DFT results

When C replacing O, plus added H, near the interface of an amorphous HfO2 layer on amorphous InGaZnO4 (3.1 Å into the a-InGaZnO4 from interface 1) is calculated with HISS (remark: one site in one model; a metastable level in HSE06; the glass itself may hold the carrier; the passivant doesn't stay bonded at the defect; includes a wider rearrangement of the stack; its depth differs with its charge; the same calculation in HSE06 missed its lab check), the +4/+3 trap level above the valence band edge of amorphous InGaZnO4 is 2.95 eV and the 0/-1 trap level above the valence band edge of amorphous InGaZnO4 is 2.74 eV.
When V_O with added N near the a-SiO2/a-InGaZnO4 interface (model 2) (0.5 Å into the a-SiO2 from interface 2) is calculated with HSE06 hybrid DFT (remark: one site in one model; the passivant doesn't stay bonded at the defect; includes a wider rearrangement of the stack; an unsure charge correction; this method missed its lab check), the +5/+4 trap level above the valence band edge of amorphous InGaZnO4 is 0.55 eV.
When V_O with 2 N substituting for 2 adjacent O, near the amorphous Al2O3/amorphous InGaZnO4 interface (0.6 Å into the a-Al2O3 from interface 1) is calculated with r2SCAN meta-GGA (remark: one site in one model; one charge is only metastable; involves a charge at which two N have bonded as N2 or its anion; a nearby site is lower; a lower state of another sort isn't counted; the defect moves or rebonds away from this site; includes a wider rearrangement of the stack; an unsure charge correction; the same calculation in HSE06 missed its lab check), the +5/+4 trap level above the valence band edge of amorphous InGaZnO4 is 1.84 eV.